Computed values

Y$_2$CuGe$_4$O$_{12}$ (No. 2) | r2SCAN+U+rVV10 | calculated E$_g$^dir: 2.96 eV
Rh8Pd (I4/mmm), (301) surface | r²SCAN | surface energy γ: 2.15 J m-2
PbCu$_2$Se$_2$S (No. 36), (0 0 1) surface plane | r²SCAN | surface energy γ: 0.23 J m-2
Li$_3$Cu(CO$_3$)(PO$_4$) (No. 11) | r2SCAN+U | net magnetic moment μ: 0.00 μB/atom